{"compound": "amorphous Al₂O₃ film surface with an areal OH density of 7.2/nm²", "system": "reaction O-H* + MoCl5 → O-MoCl4* + HCl at a full inhibitor layer of butylsilane (bound by SiH3(nBu) + H* → SiC4H11* + H2; 2.7 per nm²), less one molecule per cell,, 10 Pa gas pressure, 1.11 nm² cell", "method": "transition-state theory on optB88-vdW//r2SCAN+rVV10", "remark": "not checked against measurements; one patch of a glass that a learned potential made; the slab has a lower form; with estimated vibrations", "Arrhenius activation energy of the reaction from the adsorbed state (400 °C) [eV]": 0.98, "log10 of the rate constant of the reaction from the adsorbed state in s⁻¹ (400 °C)": 5.8, "log10 of the reverse rate constant in s⁻¹ (400 °C)": 11.4, "log10 of the reaction probability per collision (400 °C)": -2.7}
{"compound": "amorphous GaZnO_x (Ga/Zn = 1/5)", "system": "Zn atom (bonded to 4 O; 3.45 Å from the defect) at interstitial H (charge +1; as a hydroxyl; nearest metals Zn at 2.4 Å, Zn at 2.6 Å, Zn at 2.6 Å, Zn at 2.6 Å and Zn at 2.7 Å)", "method": "r2SCAN meta-GGA", "remark": "such values missed their lab check; a learned potential made the glass", "quadrupole coupling C_Q of ⁶⁷Zn [MHz]": 35.6, "field-gradient asymmetry η": 0.50}
{"compound": "isolated neutral Ca–Sr diatomic system", "system": "μ < 0 if Sr is δ−, lowest-energy electronic solution found", "method": "scalar-relativistic r2SCAN", "dipole moment (3.25 Å apart) [D]": 0.75, "dipole moment (3.5 Å apart) [D]": 0.81, "dipole moment (3.75 Å apart) [D]": 0.36, "dipole moment (4 Å apart) [D]": 0.32}
{"compound": "aqueous cleavage of the Si-O bond of Si((CH2)3NH2)(OH)2-OSiH3 (a cluster model of a low-k film or a silane's monolayer) by OH⁻", "system": "3 additional explicit water molecules, 1 M etchant, associative mechanism", "method": "ωB97M-V/C-PCM//B3LYP-D4", "remark": "this method missed its lab check; the change with temperature is unreliable", "log10 of the Eyring rate per bond in s⁻¹ (80 °C, 1 mol/L of etchant)": 3.8}
{"compound": "solid Li8(OtBu)8", "system": "molecular crystal, space group I-4, 1 formula unit per primitive cell", "method": "r2SCAN-D4//rev-vdW-DF2", "remark": "the same calculation in rev-vdW-DF2 missed its lab check on differences between like compounds; melting and decomposition are ignored; this method overstates metal-organics' vapor pressures, on average over tenfold; the crystal's structure is less sure, from a coarse mesh", "log10 of the vapor pressure in Pa (25 °C)": -6.3, "log10 of the vapor pressure in Pa (200 °C)": 3.2, "log10 of the vapor pressure in Pa (250 °C)": 4.7, "log10 of the vapor pressure in Pa (300 °C)": 6.0, "sublimation temperature at a vapor pressure of 1 Torr [K]": 444}
{"compound": "rock-salt titanium nitride", "method": "r2SCAN + SOC", "remark": "not checked against measurements", "Fermi surface area summed over both spins [Å⁻²]": 50.9, "mean Fermi velocity [×10⁵ m/s]": 7.59, "density of states at the Fermi level [states/(eV atom)]": 0.407}
{"compound": "Si-Si cleavage step in aqueous OH⁻ etching of the silicon beneath the native oxide (modeled with the Si(OSiH₃)(SiH₃)₂-SiH₃ cluster)", "system": "3 additional explicit water molecules, 1 M etchant, associative mechanism", "method": "r2SCAN-D4/SMD//B3LYP-D4", "remark": "this method missed its lab check; in ωB97M-V/SMD it lies below a neighboring minimum, so is no barrier from that side", "Gibbs energy of the first transition state relative to the separated reactants (Si-O forms and H transfer, 25 °C) [kJ/mol]": 28.8, "Gibbs energy of the third transition state relative to the separated reactants (H transfer, 25 °C) [kJ/mol]": 2.9}
{"compound": "an isolated pair of neutral N and Na atoms", "system": "lowest electronic state found, spin-unrestricted", "method": "scalar-relativistic r2SCAN", "net number of unpaired spins (0.07 Å apart)": 0.00, "net number of unpaired spins (0.1 Å apart)": 0.00, "net number of unpaired spins (0.125 Å apart)": 0.00, "net number of unpaired spins (0.15 Å apart)": 0.00, "net number of unpaired spins (0.2 Å apart)": 0.00, "net number of unpaired spins (0.25 Å apart)": 2}
{"compound": "monoclinic hafnium oxide", "system": "substitutional W on the Hf site, M_tot = 1 μ_B at q = +1, M_tot = 2 μ_B at q = 0", "method": "HSE06 hybrid DFT", "remark": "the host also self-traps holes; from an extrapolated curve; such barriers missed their lab check, and real ones can be far lower", "classical capture barrier from the configuration-coordinate curves (hole capture at charge 0) [eV]": 1.93}
{"compound": "1T-titanium ditelluride", "space_group": "P3̄m1, no. 164", "method": "PBEsol + Boltzmann transport with electron-phonon scattering", "remark": "the same calculation in r2SCAN missed its lab check; without dispersion, so weakly bound layers or chains may lie too far apart; the lattice has imaginary phonons at 295 K in one or more functionals", "phonon-limited resistivity at 295 K (along a) [μΩ cm]": 35.2, "phonon-limited resistivity at 295 K (along c) [μΩ cm]": 68.1, "phonon-limited resistivity at 295 K (from the conductivity's mean over directions) [μΩ cm]": 42.0, "electron mean free path at 295 K, as ρλ over the phonon-limited resistivity [nm]": 5.28}
{"compound": "amorphous InGaZnO_x (In/Ga/Zn molar ratio 1/3/6)", "system": "O atom (bonded to 1 In, 1 Ga and 2 Zn; 3.90 Å from the defect) at interstitial H (charge -1; as a hydroxyl; nearest metals Zn at 2.4 Å, Ga at 2.4 Å, Zn at 2.6 Å, Ga at 2.9 Å and Zn at 3.2 Å)", "method": "LAK on r2SCAN geometries", "remark": "such values missed their lab check; a learned potential made the glass; it may ionize in a larger cell; metals trap two of the electrons, and in HSE06 such forms are almost never as stable as charge +1", "quadrupole coupling C_Q of ¹⁷O [MHz]": -2.34}
{"compound": "isolated neutral Mg–Ba diatomic system", "system": "μ < 0 if Ba is δ−, lowest-energy electronic solution found", "method": "scalar-relativistic r2SCAN", "dipole moment (0.2 Å apart) [D]": -1.46, "dipole moment (0.25 Å apart) [D]": -0.94, "dipole moment (0.3 Å apart) [D]": -4.08, "dipole moment (0.35 Å apart) [D]": -3.67, "dipole moment (0.4 Å apart) [D]": -3.13, "dipole moment (0.45 Å apart) [D]": -1.44}
{"compound": "free pair of neutral ruthenium atoms", "system": "for the lowest-energy unrestricted determinant found", "method": "scalar-relativistic r2SCAN", "expectation value of S² (1.3 Å apart)": 0.20, "expectation value of S² (1.4 Å apart)": 0.08, "expectation value of S² (1.5 Å apart)": 0.00, "expectation value of S² (1.6 Å apart)": 0.00, "expectation value of S² (1.8 Å apart)": 0.00, "expectation value of S² (2 Å apart)": 6.04}
{"compound": "the reaction CH2NH* → CH2N* + H* on Cu(111)", "method": "harmonic transition-state theory on rev-vdW-DF2", "remark": "this method missed its lab check on barriers", "log10 of the forward rate constant in s⁻¹ (200 °C)": 0.6, "log10 of the forward rate constant in s⁻¹ (300 °C)": 2.7, "log10 of the forward rate constant in s⁻¹ (400 °C)": 4.2, "log10 of the backward rate constant in s⁻¹ (300 °C, per site at unit coverages)": 3.9, "log10 of the reaction probability per collision from the gas (300 °C)": -7.2}
{"compound": "gas-phase EI fragmentation WCl₃Br₂ + e⁻ → [WCl₂Br₂]⁺ + Cl + 2e⁻", "method": "PBE0-D3(BJ)//ωB97X-D3(BJ)", "remark": "not checked against measurements", "thermochemical threshold energy at 0 K [eV]": 10.65}
{"compound": "amorphous InGaZnO_x (In/Ga/Zn molar ratio 2/2/1)", "system": "O atom (neighbours Ga at 1.89 Å (which has 5 O), Zn at 2.01 Å (5 O), In at 2.07 Å (6 O), In at 2.15 Å (6 O)), quenched structure 5, no defects", "method": "LAK ΔSCF on r2SCAN geometries", "remark": "not checked against measurements; a learned potential made the glass", "core-level O 1s binding-energy shift (relative to its element's mean in the defect-free film) [eV]": 0.33}
{"compound": "electron-attachment-induced cleavage of vapor-phase CHF₃ into neutral CF₃ and the atomic hydrogen anion", "method": "ωB97M-V//ωB97X-D3(BJ)", "remark": "not checked against measurements", "thermochemical threshold energy at 0 K [eV]": 3.77}
{"compound": "tetragonal zirconia", "system": "substitutional Re on the Zr site", "method": "HSE06 hybrid DFT", "highest stable charge [e]": 3, "lowest stable charge [e]": -1}
{"compound": "amorphous InGaZnO₄ (a-InGaZnO₄)", "system": "O atom (bonded to 3 In; 3.21 Å from the defect) at an O vacancy (charge 0; the missing O was bonded to 2 In, 1 Ga and 1 Zn; nearest metals In at 1.9 Å, Zn at 2.0 Å, Ga at 2.0 Å, In at 2.1 Å and Zn at 3.3 Å)", "method": "r2SCAN meta-GGA", "remark": "not checked against measurements; a learned potential made the glass; with the core hole its sign may differ", "initial-state O 1s binding-energy shift (relative to its element's mean in the defect-free film) [eV]": 0.13, "initial-state O 1s binding-energy shift (relative to the same atom without the defect) [eV]": -0.01}
{"compound": "a 2-atom Rh cluster on Ir(111)", "system": "lowest flat-lying form", "method": "r2SCAN+rVV10", "shortest Rh-Rh distance within the cluster [Å]": 2.53, "shortest distance to a surface Ir atom [Å]": 2.47, "net Bader charge on the cluster [e]": 0.16, "net Hirshfeld spin moment on the cluster [μB]": 1.8, "adhesion energy against the free cluster frozen in this shape (positive if bound) [eV]": 7.40}
{"compound": "wurtzite gallium nitride", "space_group": "P6₃mc, no. 186", "system": "antisite Ga on the N sublattice, charge +1, spin 3/2, about C3v symmetry, nucleus: N with 4 Ga at 1.92 to 1.96 Å, 3.26 Å from the atom with the most spin, mean of 9 alike", "method": "HSE06 hybrid DFT", "net p spin on the atom (in its PAW sphere) [electrons]": 0.047}
{"compound": "gas-phase dissociative ionization e⁻ + Hdmpd → CH3CCHC(CH2)CH3⁺ (rearranged) + CH3 + 2 e⁻", "system": "parent molecule: 2,4-dimethyl-1,3-pentadiene", "method": "CCSD(T)//ωB97X-D3(BJ)", "thermochemical threshold energy at 0 K [eV]": 10.10}
{"compound": "amorphous InGaZnO_x (In/Ga/Zn molar ratio 4/1/1)", "system": "O atom (bonded to 4 In; 3.15 Å from the defect) at an O vacancy holding one H (charge -1; as H on metal; the missing O was bonded to 4 In; nearest metals In at 1.8 Å, In at 2.0 Å, In at 2.6 Å, In at 2.8 Å and In at 3.4 Å)", "method": "r2SCAN meta-GGA", "remark": "not checked against measurements; a learned potential made the glass; it may ionize in a larger cell; metals trap two of the electrons, and in HSE06 such forms are almost never as stable as charge +1; without the cell's charged background, about 0.2 eV higher per unit of positive charge; with the core hole its sign may differ", "initial-state O 1s binding-energy shift (relative to its element's mean in the defect-free film) [eV]": -0.24, "initial-state O 1s binding-energy shift (relative to the same atom without the defect) [eV]": -0.03}
{"compound": "reaction HBr* → Br* + H* on N-terminated ε-TaN(10-11)", "method": "optB88-vdW//rev-vdW-DF2", "remark": "the same calculation in rev-vdW-DF2 missed its lab check; the saddle is mainly another motion than the bond's breaking", "activation barrier from the adsorbed reactant [eV]": 0.12, "energy of the transition state relative to the gas-phase reactant [eV]": -0.76}
{"compound": "gaseous HMe-amd⁺", "system": "doublet, cation of: N,N'-dimethylacetamidine", "method": "ωB97X-D3(BJ)", "zero-point energy [eV]": 3.864}
{"compound": "A-lanthanum oxide", "system": "substitutional N on the O site, lowest-energy configuration for each charge state", "method": "r2SCAN meta-GGA", "remark": "not checked against measurements", "relaxation volume (charge -1, Fermi level at the valence band top) [Å³]": 2.6, "relaxation volume (charge -1, Fermi level at the conduction band bottom) [Å³]": 2.4, "slope of the formation energy with tensile biaxial strain in the (001) plane (charge -1, Fermi level at the valence band top) [meV/%]": -91, "slope of the formation energy with tensile strain under uniaxial stress along [100] (charge -1, Fermi level at the valence band top) [meV/%]": -17}
{"compound": "wurtzite aluminum nitride", "system": "N interstitial, charge 0, spin 1/2, about Cs symmetry, nucleus: Al with 4 N at 1.87 to 1.90 Å, 4.44 Å from the atom with the most spin, mean of 2 alike", "method": "r2SCAN on HSE06 geometries", "remark": "the isotropic part lacks core polarization", "isotropic ²⁷Al hyperfine coupling a [MHz]": 4.83, "axial ²⁷Al hyperfine coupling b (A∥ = a + 2b) [MHz]": 0.71}
{"compound": "gaseous Nb(NtBu)H2", "system": "name: (tert-butylimido)dihydridoniobium", "method": "PBE0-D3(BJ)//ωB97X-D3(BJ)", "remark": "not checked against measurements; a ground state's spin is unsure", "adiabatic ionization energy (the cation is rearranged) [eV]": 6.83}
{"compound": "one Ag atom filling a single Si vacancy 4.9 Å beneath the Ni/Si-terminated (111) facet of NiSi", "system": "lattice parameters b < a < c", "method": "r2SCAN+rVV10 on rescaled rev-vdW-DF2 geometries", "remark": "the same calculation in rev-vdW-DF2 missed its lab check on pure metals", "substitution energy (Ag taken from solid Ag, Si returned to solid Si) [eV]": 2.01}
{"compound": "intermediate formed when H₂ oxidatively adds to Rh(CH₂CHCH₂)(CO)₂ in the gas phase to afford RhH₂(CH₂CHCH₂)(CO)₂", "system": "spin multiplicity 1, containing both the breaking and the forming bonds", "method": "ωB97X-D3(BJ)", "entropy at 298 K and 1 bar relative to the separated reactants [J/(mol K)]": -109.3, "total Hirshfeld charge on the first reactant's atoms [e]": 0.01}
{"compound": "unsupported 5-cation-layer Hf₀.₅Zr₀.₅O₂ (111) slab cleaved from the monoclinic P21/c phase", "system": "alternating Hf and Zr planes, 1 O per surface per 49 Å² cell replaced by 2 Cl each", "method": "r2SCAN+rVV10", "remark": "not checked against measurements", "surface stress along the cell's 7.29 Å edge (positive if tensile) [N/m]": 3.50, "surface stress perpendicular to the cell's 7.29 Å edge (positive if tensile) [N/m]": 1.89, "magnitude of the shear surface stress along the cell's 7.29 Å edge [N/m]": 1.29}
{"compound": "zinc-blende Ge₀.₅Si₀.₅", "space_group": "F4̄3m, no. 216", "system": "substitutional Cu on the Ge site, ordered host, 1×10²⁰ defects per cm³ in charge state -1, excluding free-carrier scattering", "method": "HSE06 (partly with r2SCAN force constants) + T-matrix and Boltzmann transport", "remark": "the same calculation in r2SCAN missed its lab check on dopants that give free carriers; rough, as its electronic state depends on the k-points; the real, disordered material conducts heat much less well; the force constants are rough", "lattice thermal conductivity at 300 K (with only the defect's mass change) [W/(m K)]": 129, "lattice thermal conductivity at 300 K (with only the defect's force-constant change) [W/(m K)]": 29.7}